Calculated properties

At the GGA-PBEsol level, TiNb (space group Pm-3m) shows a bulk elastic modulus of 146 GPa.

According to GGA-PBEsol, SrMgZrPt2 (space group I-4m2) has a bulk elastic modulus of 92 GPa.